Computed values

a 6-atom Fe cluster on Ta(110), unreacted with the surface / RPBE (remark: the same calculation in r2SCAN+rVV10 missed its lab check) / energy difference between heaped or upright and flat-lying structures (former minus latter): 0.79 eV
a 2-atom Re cluster on bare RuAl(110), unreacted with the surface / r²SCAN+rVV10 (remark: this method missed its lab check; the slab's magnetism may be an artefact) / energy difference between heaped or upright and flat-lying structures (former minus latter): 3.18 eV
Mn 3-mer on Si(111) with a complete CH3 termination of one CH3 on every top Si atom, not reacted with the substrate / r²SCAN+rVV10 (remark: this method missed its lab check; may include a change of the surface itself; rests on an intact structure that is metastable against reacting with the surface; the heaped form may be barely stable, or a saddle) / energy difference between heaped or upright and flat-lying structures (former minus latter): 0.19 eV
6-atom zinc cluster adsorbed on the hydrogen-passivated 4H-SiC(0001) surface (one H per outermost Si), not reacted with the substrate / PBEsol (remark: the same calculation in r2SCAN+rVV10 missed its lab check; a larger cell may hold a lower, longer shape) / energy difference between heaped or upright and flat-lying structures (former minus latter): -0.01 eV
a 5-atom Ti cluster on Pt(111), unreacted with the surface / r²SCAN+rVV10 (remark: this method missed its lab check; a larger cell may hold a lower, longer shape; the program warned about an electronic state) / energy difference between heaped or upright and flat-lying structures (former minus latter): 1.87 eV
bismuth cluster (n = 4) on a bare MgO(100) substrate, not reacted with the substrate / r²SCAN+rVV10 (remark: this method missed its lab check) / energy difference between heaped or upright and flat-lying structures (former minus latter): -1.37 eV
4-atom magnesium nucleus on clean WC(0001) (W-terminated), not reacted with the substrate / PBEsol (remark: the same calculation in r2SCAN+rVV10 missed its lab check) / energy difference between heaped or upright and flat-lying structures (former minus latter): 1.13 eV
Zn 6-atom cluster supported on TiN(111) with a complete O layer occupying the next layer of N sites, not reacted with the substrate / PBEsol (remark: the same calculation in r2SCAN+rVV10 missed its lab check; a larger cell may hold a lower, longer shape; an idealized termination) / energy difference between heaped or upright and flat-lying structures (former minus latter): -0.09 eV
aluminum cluster (n = 5) on a bare TiC(100) substrate, not reacted with the substrate / r²SCAN+rVV10 (remark: this method missed its lab check; a larger cell may hold a lower, longer shape) / energy difference between heaped or upright and flat-lying structures (former minus latter): 0.82 eV
adsorbed Nb4 cluster on otherwise adsorbate-free wurtzite ZnO(10-10), not reacted with the substrate / PBEsol (remark: the same calculation in r2SCAN+rVV10 missed its lab check; rests on an intact structure that is metastable against reacting with the surface; the flat form isn't level) / energy difference between heaped or upright and flat-lying structures (former minus latter): 0.35 eV
Rh(111)-supported Nb6 cluster, not reacted with the substrate / RPBE (remark: the same calculation in r2SCAN+rVV10 missed its lab check) / energy difference between heaped or upright and flat-lying structures (former minus latter): 0.88 eV
a 4-atom Co cluster on bare hexagonal La2O3(0001), unreacted with the surface / HSE06+D3(BJ)//r²SCAN+rVV10 (remark: the same calculation in r2SCAN+rVV10 missed its lab check) / energy difference between heaped or upright and flat-lying structures (former minus latter): 0.47 eV
a 5-atom Pt cluster on β-Si3N4(10-10) with 4.5 NH2 and 4.5 NH per nm², unreacted with the surface / rev-vdW-DF2 (remark: the same calculation in r2SCAN+rVV10 missed its lab check; may include a change of the surface itself; an atom lies within the surface; a lower flat form between the capping groups may have been missed; the flat form isn't level) / energy difference between heaped or upright and flat-lying structures (former minus latter): 0.08 eV
a 5-atom Fe cluster on bare ZrN(100), unreacted with the surface / r²SCAN+rVV10 (remark: this method missed its lab check; its magnetic state differs between methods; the flat form isn't level) / energy difference between heaped or upright and flat-lying structures (former minus latter): -0.59 eV
6-atom Pt cluster on hydroxylated monoclinic HfO2(-111), with 2.3 terminal OH and 2.3 bridging OH per nm², not reacted with the substrate / r²SCAN+rVV10 (remark: this method missed its lab check; rests on an intact structure that is metastable against reacting with the surface; the flat form isn't level) / energy difference between heaped or upright and flat-lying structures (former minus latter): -0.69 eV
a 3-atom Pt cluster on bare RuO2(110), unreacted with the surface / RPBE (remark: the same calculation in r2SCAN+rVV10 missed its lab check; the slab's magnetism may be an artefact) / energy difference between heaped or upright and flat-lying structures (former minus latter): 0.02 eV